Calculated properties

Compound, System, Theory, Minimum Hf–Cl Wiberg bond order, Greatest Wiberg index W(Hf–Cl), Hf–hydroxido Wiberg BO
[HfCl4(OH)2]2- (solvent: water), S = 0 state in an octahedral environment, ωB97M-V/SMD//B3LYP-D4 with no outer waters, 0.60, 0.63, 0.82